Simulation summary

r2SCAN+rVV10 and r2SCAN gives NaGaCl4 (space group P2_12_12_1) (remark: signs depend on the cell's orientation) a piezoelectric charge constant (d14) of -1.0 pC/N, a piezoelectric charge constant (d25) of 3.7 pC/N and a piezoelectric charge constant (d36) of 15.1 pC/N.

r2SCAN+rVV10 predicts that CsTbCdTe3 (space group Cmcm) has a formation enthalpy of -1.31 eV/atom.

r2SCAN meta-GGA predicts that ZnScGaO4 (space group R3m) has a static relative permittivity of 14.5.

r2SCAN meta-GGA predicts that ZnCr2Se2S2 (space group F-43m) has a vibrational Helmholtz energy A_vib at 50 K of 39 meV atom⁻¹, a vibrational Helmholtz energy A_vib at 100 K of 37 meV atom⁻¹, a vibrational Helmholtz energy A_vib at 200 K of 22 meV atom⁻¹, a vibrational Helmholtz energy A_vib at 298 K of -2 meV atom⁻¹, a vibrational Helmholtz energy A_vib at 600 K of -118 meV atom⁻¹ and a vibrational Helmholtz energy A_vib at 1000 K of -331 meV atom⁻¹.

r2SCAN meta-GGA gives Li3GaGeO5 (space group Pna21) a spontaneous polarisation of 84.5 μC/cm2, a barrier height for polarisation switching, upper bound of 59.5 meV atom⁻¹, a polar well depth ΔE per atom (upper bound) of 59.5 meV atom⁻¹, an upper bound on the ideal switching field of 27.9 MV/cm and an excess energy of the non-polar reference phase over the polar crystal of 59.5 meV atom⁻¹.

r2SCAN with spin–orbit coupling predicts that holes in CdGeAsP (space group Cc) (remark: The undoped crystal's own electrons and holes change the coefficient by 10 μV/K or more up to 10¹⁸ per cm³ at 900 K, and the second set's often at heavier doping and lower temperature too. Those values hang on the gap, and on giving electrons and holes the same relaxation time. r2SCAN usually makes a gap too narrow. HSE06 gives these bands a gap of 1.06 eV) has a maximum power factor per unit relaxation time (PF/τ) for Seebeck magnitudes ≥ 100 μV/K at 300 K of 6.1 ×10¹⁰ W/(m K² s) and a maximum power factor per unit relaxation time (PF/τ) for Seebeck magnitudes ≥ 100 μV/K at 600 K of 30 ×10¹⁰ W/(m K² s).

r2SCAN with spin–orbit coupling predicts that conduction electrons in YZnPO (space group R-3m) has a Seebeck coefficient (1e+18 cm⁻³ doping, 300 K) of -621 μV K⁻¹, a Seebeck coefficient (1e+19 cm⁻³ doping, 300 K) of -424 μV K⁻¹, a Seebeck coefficient (1e+20 cm⁻³ doping, 300 K) of -230 μV K⁻¹ and a Seebeck coefficient (1e+21 cm⁻³ doping, 300 K) of -73 μV K⁻¹.

HSE06 hybrid DFT predicts that Ag2P2O7 (space group C2/m) has a high-frequency dielectric constant ε∞ of 4.56, a refractive index (RI) of 2.14, an optical birefringence of 0.800, a sub-bandgap reflectance of 0.131 and an optical polarizability of 18.0 Å³ per formula unit.